Within harmonic transition-state theory on r2SCAN+rVV10//rev-vdW-DF2, splitting of RuCl(CO)<sub>3</sub>* into RuCl(CO)<sub>2</sub>* + CO* on the mixed aluminum/ruthenium-terminated RuAl(110) surface (remark: the same calculation in rev-vdW-DF2 missed its lab check on barriers; the slab's lower magnetic state isn't used) is found to have a log10 of the forward rate constant in s⁻¹ at 200 °C of 11.5, a log10 of the forward rate constant in s⁻¹ at 300 °C of 11.8, a log10 of the forward rate constant in s⁻¹ at 400 °C of 12.0 and a log10 of the site-normalized backward rate constant in s⁻¹ at unit coverages, 300 °C of 10.8.
Within harmonic transition-state theory on optB88-vdW//rev-vdW-DF2, the reaction CH<sub>3</sub>CH<sub>2</sub>OH* + O* → CH<sub>3</sub>CH<sub>2</sub>O* + OH* on Mo(110) precovered with 10.7 O per nm² (1.12 nm² surface supercell) (remark: the same calculation in rev-vdW-DF2 missed its lab check on clean surfaces' barriers; the layer has a lower arrangement that the search missed; the layer rearranges into a higher form than its reference, and a lower one may exist) is found to have a log10 of the forward rate constant in s⁻¹ at 200 °C, per site at unit coverages of 6.7, a log10 of the forward rate constant in s⁻¹ at 300 °C, per site at unit coverages of 7.7, a log10 of the forward rate constant in s⁻¹ at 400 °C, per site at unit coverages of 8.4 and a log10 of the site-normalized backward rate constant in s⁻¹ at unit coverages, 300 °C of 2.3.
the reaction IrCp(CO)2* → Ir(CO)2* + (Cp)* on Ir(111) precovered with 3.7 NH per nm² (1.61 nm² surface supercell) was studied in harmonic transition-state theory on r2SCAN+rVV10//rev-vdW-DF2 (remark: the same calculation in rev-vdW-DF2 missed its lab check on clean surfaces' barriers; an adsorbate's ring lies on the surface, and has nearly left its metal; the layer has a lower arrangement that the search missed; the search may have missed a lower arrangement of the layer; may be too fast, as any rise to the separated fragments isn't counted), where its log10 of the forward rate constant in s⁻¹ at 200 °C equals 8.7, its log10 of the forward rate constant in s⁻¹ at 300 °C equals 9.6 and its log10 of the forward rate constant in s⁻¹ at 400 °C equals 10.3.
Within harmonic transition-state theory on rev-vdW-DF2, the reaction Ru(Me-amd)2(CO)2* → Ru(Me-amd)2(CO)* + CO* on Ru(0001) precovered with 5.0 O per nm² (1.59 nm² cell, Me-amd: N,N'-dimethylacetamidinate) (remark: this method missed its lab check on clean surfaces' barriers; may be too fast, as any rise to the separated fragments isn't counted) is found to have a log10 of the forward rate constant in s⁻¹ at 200 °C of 8.5, a log10 of the forward rate constant in s⁻¹ at 300 °C of 9.4, a log10 of the forward rate constant in s⁻¹ at 400 °C of 9.9 and a log10 γ (reaction probability per gas-phase collision with the surface, no blocking by the layer, 300 °C) of 0.0.